Computed values

Crystal	Symmetry	Case	Theory	Remark	Result
LiAg2	P-62m, hexagonal	-	RPBE	-	cell volume per atom 17.2 A^3/atom
Nb5MoN6	P-6m2	-1% biaxial strain in the (0001) plane	LDA	-	ε_zz (z normal to the (0001) plane) 0.602 %
HfTa2NbN4	Cmmm, orthorhombic	-	GGA-PBE	-	formation enthalpy -1.13 eV per atom
KLaRu2O6	P4/mmm, tetragonal	-	AM05	doubtful	magnetization M 0.00 μB per atom
MoSn3S8	R-3m, rhombohedral	+2.4% (0001) biaxial strain	GGA-PBE	-	density of states within about 0.4 eV of the Fermi energy 0.488 states/eV per atom; energy relative to the unstrained structure 5.379 meV/atom; average in-plane stress (tensile positive) 1.506 GPa
TiW2	Fmmm, orthorhombic	-	r²SCAN	-	density of states within about 0.2 eV of the Fermi energy 0.923 states/eV per atom; average v_F 4.761 10⁵ m/s
ordered Ta0.25Nb0.75Co2	R3m, rhombohedral	ε_[0001] = +0.8%, uniaxial	GGA-PBE	-	cell volume per atom 12.7 A^3/atom
RbCOF3	P2_1/c, monoclinic	-	SevenNet-l3i5 (machine-learned potential)	-	Voigt–Reuss–Hill shear modulus 4.40 GPa; Young's modulus (Voigt–Reuss–Hill average) 11.84 GPa; isotropic Poisson ratio (VRH) 0.344; polycrystalline longitudinal sound velocity 2.559 km/s; polycrystalline transverse sound velocity 1.249 km/s; θ_D^el 163.4 K
Sc2In3B3N8	Pm, monoclinic	-	MACE-MPA-0 (machine-learned potential)	-	min. optical phonon freq. at Γ (imag. as negative) -524.3 cm^-1
InGaPAs	Pm, monoclinic	+1.2% (100) biaxial strain	LDA	-	calculated band gap 0.38 eV
Ti2MnRh	P4/mmm, tetragonal	-	GGA-PBEsol	-	formation enthalpy -0.65 eV per atom
Hf4AlGeC2	P-6m2	-	PET-OMat-S (machine-learned potential)	-	stiffness matrix element C44 104.7 GPa